{"compound": "α-TiPd(001) surface", "system": "terminated by Ti over Pd", "method": "r²SCAN", "sphere-integrated magnetic moment of the topmost titanium atoms [μ_B]": 0.60}
{"compound": "Ge₇Si₂₅(001) surface", "space_group": "P1", "system": "terminated by 4 Si over 4 Si, 4 Si and Ge₂Si₂ and, on the other side, terminated by Ge₃Si over GeSi₃", "method": "r²SCAN", "mean specific surface energy [J/m2]": 1.61, "mean surface stress (fxx + fyy)/2 (tension positive) [N/m]": 0.6}
{"compound": "half-Heusler TaPtGa", "system": "Pt vacancy (VPt), at the chemical potential limit most favorable to the defect", "method": "r2SCAN with HSE06 band edges", "remark": "further charges may be stable", "defect formation energy at the valence band maximum (q = 0) [eV]": 3.40}
{"compound": "strontium chromium fluoride (SrCrF₄)", "space_group": "I4/mcm", "system": "(101) surface plane, terminated by F over Sr, from the bulk band edges", "method": "r2SCAN+U", "VBM depth below vacuum [eV]": 3.8}
{"compound": "Sb3O4F", "space_group": "P21/c", "system": "O vacancy, site 4e at 0.38 0.17 0.53, in the growth that favours it most", "method": "r2SCAN with HSE06 band edges", "remark": "further charges may be stable", "defect formation energy E^f for a mid-gap Fermi level [eV]": 1.50}
{"compound": "gold gallium sulfide (AuGaS₂)", "space_group": "Cc", "system": "Cl-for-S substitution (ClS), Wyck. 4a, frac. coords. 0.26 0.17 0.77", "method": "r2SCAN with HSE06 band edges", "remark": "further charges may be stable", "(+/-) transition level above the valence band [eV]": 1.30, "(+/-) transition level below the conduction band [eV]": 0.85}
{"compound": "indium aluminum nitride (InAl₇N₈)", "space_group": "Cm", "system": "self-trapped hole (STH)", "method": "r²SCAN", "remark": "no self-trapped carrier was found", "E_trap [eV]": 0.00}
{"compound": "silver rhenium bromide (Ag₂ReBr₆)", "space_group": "R-3", "method": "r2SCAN+rVV10", "energy of exfoliation [meV/Å²]": 15.0, "E_exfol/atom [meV per atom]": 68, "single-layer ionisation potential [eV]": 6.36}
{"compound": "KPO₂F₂(100) surface", "space_group": "Pnma", "system": "terminated by a half layer of F over PO₂, F, K, a half layer of F and K", "method": "r²SCAN", "position of filled surface states above the valence band edge [eV]": 0.94, "mean of the two principal surface stresses (tension positive) [N/m]": 0.1}
{"compound": "calcium silver scandium sulfide (CaAgScS₃)", "space_group": "P2₁/m", "system": "Ag vacancy (VAg), at the chemical potential limit most favorable to the defect", "method": "r2SCAN with HSE06 band edges", "remark": "further charges may be stable", "defect formation energy at the valence band maximum (q = 0) [eV]": 0.07, "defect formation energy at the valence band maximum (q = -1) [eV]": 0.18}
{"compound": "silver magnesium aluminum fluoride (AgMgAlF₆)", "space_group": "P-31c", "system": "(10-10) surface plane, terminated by a half layer of Ag over 2 F", "method": "r²SCAN", "mean of the two principal surface stresses (tension positive) [N/m]": -0.4}
{"compound": "strontium platinum gold silicide (Sr₂Pt₃AuSi₄)", "space_group": "P-4m2", "system": "(100) surface plane, terminated by SrPt₂Si₂ over SrPtAuSi₂", "method": "r²SCAN", "work function [eV]": 3.9}
{"compound": "ZnNiO2", "space_group": "R-3m", "system": "(10-11) surface, ending in half a plane of Zn over O", "method": "r2SCAN+U", "outward relaxation of surface Zn atoms relative to the slab center [Å]": -0.28}
{"compound": "paralaurionite (Pb(OH)Cl)", "system": "N-for-O substitution (NO)", "method": "r2SCAN+rVV10 with HSE06 band edges", "N_unpaired (q = +2)": 1, "N_unpaired (q = +1)": 0.00, "N_unpaired (q = 0)": 1, "N_unpaired (q = -1)": 0.00}
{"compound": "moissanite-6H (SiC)", "system": "B-for-Si substitution (BSi), Wyck. 2b, frac. coords. 1/3 2/3 0.17", "method": "r2SCAN with HSE06 band edges", "remark": "further charges may be stable", "N_unpaired (q = 0)": 1, "N_unpaired (q = -1)": 0.00}
{"compound": "magnesium zinc oxide (Mg₂ZnO₃)", "space_group": "Cmc2₁", "system": "N-for-O substitution (NO), Wyck. 4a, frac. coords. 0 0.33 0.89", "method": "r2SCAN with HSE06 band edges", "emission linewidth at 300 K for hole capture by the -1 charge state [eV]": 0.56}